## amorphous In-Ga-Zn-O (In:Ga:Zn = 1:3:6), O atom (bonded to 1 In and 3 Zn at 1.90 to 2.18 Å), pristine structure from quench run 3
LAK on r2SCAN geometries results
remark: such values missed their lab check; a learned potential made the glass
nuclear quadrupole coupling constant C_Q of ¹⁷O: 2.83 MHz

## amorphous In-Ga-Zn-O (In:Ga:Zn = 1:2:1), O atom (bonded to 1 In, 2 Ga and 1 Zn; 2.62 Å from the defect) at an O vacancy holding two H (charge 0; as two H on metals; the missing O was bonded to 1 In, 2 Ga and 1 Zn; nearest metals Ga at 1.8 Å, Ga at 2.1 Å, In at 2.1 Å, Zn at 2.6 Å and Zn at 3.6 Å)
LAK on r2SCAN geometries results
remark: such values missed their lab check; a learned potential made the glass
nuclear quadrupole coupling constant C_Q of ¹⁷O: 1.87 MHz

## amorphous InGaZnO₄ generated with a cooling rate of 3 K/ps, O atom (bonded to 2 Ga and 1 Zn; 2.76 Å from the defect) at an O vacancy (charge 0; the missing O was bonded to 1 Ga and 3 Zn; nearest metals Ga at 1.6 Å, Zn at 1.8 Å, Zn at 1.8 Å, Zn at 3.1 Å and Ga at 3.4 Å)
HSE06 on r2SCAN geometries results
remark: such values missed their lab check; a learned potential made the glass
nuclear quadrupole coupling constant C_Q of ¹⁷O: 5.17 MHz

## amorphous In-Ga mixed oxide with a molar In-to-Ga ratio of 3:1, O atom (bonded to 4 In; 2.88 Å from the defect) at an O vacancy (charge 0; the missing O was bonded to 3 In; nearest metals In at 1.8 Å, In at 2.2 Å, In at 2.3 Å, In at 2.8 Å and Ga at 3.8 Å)
HSE06 on r2SCAN geometries results
remark: such values missed their lab check; a learned potential made the glass
nuclear quadrupole coupling constant C_Q of ¹⁷O: 3.80 MHz

## amorphous Ga-Zn oxide (Ga:Zn = 1:5), O atom (bonded to 4 Zn; 3.06 Å from the defect) at interstitial H (charge -1; as a hydroxyl; nearest metals Zn at 2.2 Å, Ga at 2.3 Å, Zn at 2.5 Å, Zn at 2.6 Å and Zn at 2.7 Å)
LAK on r2SCAN geometries results
remark: such values missed their lab check; a learned potential made the glass; metals trap two of the electrons, and in HSE06 such forms are almost never as stable as charge +1; includes a lasting rearrangement of the glass; the sign means little, as η is near 1
nuclear quadrupole coupling constant C_Q of ¹⁷O: 1.54 MHz

## amorphous In-Ga-Zn-O (In:Ga:Zn = 1:4:1), O atom (bonded to 1 In and 2 Ga; 2.65 Å from the defect) at an O vacancy holding two H (charge +2; as one H on metal and a hydroxyl; the missing O was bonded to 3 Ga; nearest metals Ga at 1.8 Å, Ga at 2.4 Å, Ga at 2.8 Å, Ga at 2.9 Å and Ga at 3.1 Å)
r2SCAN meta-GGA results
remark: such values missed their lab check; a learned potential made the glass
nuclear quadrupole coupling constant C_Q of ¹⁷O: 5.33 MHz
quadrupolar asymmetry parameter η_Q: 0.13

## amorphous In-Ga-Zn oxide (In:Ga:Zn = 4:2:3), O atom (bonded to 3 In and 1 Zn; 3.35 Å from the defect) at an O vacancy holding one H (charge +1; as H on metal; the missing O was bonded to 1 In, 1 Ga and 2 Zn; nearest metals Zn at 1.8 Å, Zn at 2.1 Å, In at 2.5 Å, Ga at 2.9 Å and Zn at 3.4 Å)
LAK on r2SCAN geometries results
remark: such values missed their lab check; a learned potential made the glass; the sign means little, as η is near 1
nuclear quadrupole coupling constant C_Q of ¹⁷O: 2.10 MHz

## amorphous In-Ga oxide (In:Ga = 1:2), O atom (bonded to 3 In and 1 Ga; 3.44 Å from the defect) at interstitial H (charge -1; as H on metal; nearest metals Ga at 1.8 Å, In at 1.9 Å, In at 2.7 Å, Ga at 2.9 Å and Ga at 3.4 Å)
r2SCAN meta-GGA results
remark: such values missed their lab check; a learned potential made the glass; usually not the lowest form at this charge
nuclear quadrupole coupling constant C_Q of ¹⁷O: 1.55 MHz
quadrupolar asymmetry parameter η_Q: 0.54

## amorphous In-Zn oxide (In:Zn = 2:1), O atom (bonded to 2 In and 2 Zn; 3.98 Å from the defect) at an O vacancy holding two H (charge +2; as one H on metal and a hydroxyl; the missing O was bonded to 4 In; nearest metals In at 2.1 Å, In at 2.2 Å, In at 2.7 Å, In at 3.1 Å and In at 3.5 Å)
r2SCAN meta-GGA results
remark: such values missed their lab check; a learned potential made the glass
nuclear quadrupole coupling constant C_Q of ¹⁷O: -3.34 MHz
quadrupolar asymmetry parameter η_Q: 0.09

## amorphous In-Ga-Zn oxide (In:Ga:Zn = 2:1:1), O atom (bonded to 1 In, 1 Ga and 1 Zn at 1.84 to 2.07 Å), defect-free, quenched sample 1
HSE06 on r2SCAN geometries results
remark: such values missed their lab check; a learned potential made the glass
nuclear quadrupole coupling constant C_Q of ¹⁷O: 5.15 MHz

## amorphous In-Ga-Zn oxide (In:Ga:Zn = 5:1:6), O atom (bonded to 3 In and 1 Zn; 3.38 Å from the defect) at an O vacancy (charge +2; the missing O was bonded to 1 In, 1 Ga and 1 Zn; nearest metals Zn at 2.4 Å, Ga at 2.7 Å, In at 2.8 Å, Zn at 3.2 Å and Zn at 3.3 Å)
r2SCAN meta-GGA results
remark: such values missed their lab check; a learned potential made the glass
nuclear quadrupole coupling constant C_Q of ¹⁷O: -1.67 MHz
quadrupolar asymmetry parameter η_Q: 0.86

## non-crystalline Ga₂O₃, O atom (neighbours Ga at 1.84 Å (which has 4 O), Ga at 1.85 Å (4 O), Ga at 1.88 Å (4 O); 3.72 Å from the defect) at an O vacancy holding one H (charge +1; as H on metal; the missing O was bonded to 3 Ga; nearest metals Ga at 1.7 Å, Ga at 1.9 Å, Ga at 2.1 Å, Ga at 3.3 Å and Ga at 3.4 Å)
r2SCAN meta-GGA results
remark: such values missed their lab check; a learned potential made the glass
nuclear quadrupole coupling constant C_Q of ¹⁷O: 6.36 MHz
quadrupolar asymmetry parameter η_Q: 0.24

## amorphous In-Zn mixed oxide with a molar In-to-Zn ratio of 1:2, O atom (bonded to 2 In and 2 Zn; 3.63 Å from the defect) at an O vacancy holding two H (charge +2; as one H on metal and a hydroxyl; the missing O was bonded to 2 In and 2 Zn; nearest metals Zn at 1.9 Å, In at 2.0 Å, In at 2.3 Å, Zn at 3.0 Å and Zn at 3.5 Å)
HSE06 on r2SCAN geometries results
remark: such values missed their lab check; a learned potential made the glass
nuclear quadrupole coupling constant C_Q of ¹⁷O: 2.68 MHz

## amorphous In-Ga-Zn-O (In:Ga:Zn = 1:1:4), O atom (bonded to 2 Ga and 1 Zn; 2.77 Å from the defect) at an O vacancy holding one H (charge -1; as H on metal; the missing O was bonded to 1 In, 1 Ga and 2 Zn; nearest metals Zn at 1.6 Å, In at 1.6 Å, Zn at 2.1 Å, Zn at 2.4 Å and Ga at 2.9 Å)
r2SCAN meta-GGA results
remark: such values missed their lab check; a learned potential made the glass; it may ionize in a larger cell; metals trap two of the electrons, and in HSE06 such forms are almost never as stable as charge +1
nuclear quadrupole coupling constant C_Q of ¹⁷O: 4.95 MHz
quadrupolar asymmetry parameter η_Q: 0.34

## amorphous In-Ga-Zn oxide (In:Ga:Zn = 10:1:1), O atom (bonded to 3 In and 1 Zn; 3.14 Å from the defect) at interstitial H (charge +1; as a hydroxyl; nearest metals In at 2.5 Å, In at 2.6 Å, Zn at 2.8 Å, In at 3.1 Å and Ga at 3.3 Å)
LAK on r2SCAN geometries results
remark: such values missed their lab check; a learned potential made the glass
nuclear quadrupole coupling constant C_Q of ¹⁷O: 2.57 MHz

## amorphous In-Ga mixed oxide with a molar In-to-Ga ratio of 1:5, O atom (bonded to 1 In and 2 Ga; 3.02 Å from the defect) at an O vacancy holding one H (charge -1; as H on metal; the missing O was bonded to 3 Ga; nearest metals Ga at 1.9 Å, Ga at 2.0 Å, Ga at 2.6 Å, Ga at 3.2 Å and Ga at 3.4 Å)
r2SCAN meta-GGA results
remark: such values missed their lab check; a learned potential made the glass; metals trap two of the electrons, and in HSE06 such forms are almost never as stable as charge +1
nuclear quadrupole coupling constant C_Q of ¹⁷O: 5.45 MHz
quadrupolar asymmetry parameter η_Q: 0.10